DFT results

Within optB88-vdW, S4Se3Zn7 (R3m) (ε_biax = -1.2% in the (0001) plane) is found to have a V/N of 21.6 Å3/atom.
Li3Pd (Pm-3m) was studied in DFT (PBEsol) (remark: doubtful), where its average band velocity magnitude at E_F equals 7.517 10⁵ m/s.